{"formula": "ZrTa2NbN4 (zirconium tantalum niobium nitride)", "sg": "P2/m, monoclinic", "xc": "DFT (PBEsol)", "DOS near EF (about ±0.2 eV) [states/eV per atom]": 0.389}
{"formula": "intermetallic CoNi4Cu5", "sg": "P-6m2, hexagonal", "xc": "DFT (PBEsol)", "remark": "doubtful", "DOS near EF (about ±0.2 eV) [states/eV per atom]": 1.147}